{"compound": "low-cristobalite SiO2(101) (single-silanol coverage: 4.9 nm⁻²)", "system": "band of the O-H stretch of weakly hydrogen-bonded OH bonded to Si (one mode per cell) at the reacting site before the step O-HfCl3* + NH3 → O-HfCl2(NH2)* + HCl (earlier: HfCl4 binds at O-H and loses Cl as HCl), 1.6 nm² cell", "method": "PBEsol", "mean internuclear distance r of the bonds taking part in the stretch [Å]": 0.977}